## Cs4CuAgP2 (space group C2/m)
DFT-r2SCAN results
electronic band gap at the r2SCAN level without SOC: 1.07 eV

## GeTaTi2 (space group P4/mmm)
DFT-r2SCAN results
number of electrons in occupied 3d states per Ti atom: 2.9
normalized first moment of the occupied Ti 3d projected density of states about E_F: -1.41 eV
number of electrons in occupied 5d states per Ta atom: 4.1
normalized first moment of the occupied Ta 5d projected density of states about E_F: -1.47 eV
number of electrons in occupied 4s states per Ge atom: 1.4
normalized first moment of the occupied Ge 4s projected density of states about E_F: -9.07 eV

## NbAu8 (space group I4/mmm)
DFT-r2SCAN results
average net Bader charge per Nb atom: 1.59 e
average net Bader charge per Au atom: -0.20 e

## HfN6Ti5 (space group C2/m)
DFT-r2SCAN results
maximum ρλ over the transport axes: 8.40 ×10⁻¹⁶ Ω m²

## NiPd2Sn8 (space group P-1)
DFT-r2SCAN results
maximum ρλ over the transport axes: 19.0 ×10⁻¹⁶ Ω m²

## MgGe4V2O12 (space group P1)
DFT-HSE06 results
largest sphere-integrated V moment magnitude: 1.51 Bohr magnetons

## Ga3Mg2Y (space group P-3m1)
DFT-r2SCAN results
absorption cross section per unit volume of a small sphere in water from 400 to 700 nm: 12 μm²/μm³
absorption cross section per unit volume of a small sphere in water from 700 to 1350 nm: 3.8 μm²/μm³

## RhIrO4 (space group Cmmm)
DFT-r2SCAN results
maximum ρλ over the transport axes: 18.9 ×10⁻¹⁶ Ω m²